Simulation summary

hexagonal Mg2LaHgP3 [P63/mmc], ε_[11-20] = -1.2%, uniaxial; r²SCAN (remark: without LO-TO splitting); top zone-centre optical mode: 370 1/cm
cubic YZrInGa [F-43m]; MACE-MPA-0 (machine-learned potential) (remark: without LO-TO splitting); top zone-centre optical mode: 139 1/cm